Simulation summary

Cu2 Nb1 in I4/mmm
functional: RPA@r2SCAN
formation energy: 0.08 eV atom⁻¹

BaZn2Sn3 in P6/mmm
functional: optB88-vdW
formation energy: -0.24 eV atom⁻¹